First-principles data

compound  symmetry  method  calculated smallest direct gap [eV]
Ga2AlP3  Cm  HSE06@PBE  2.342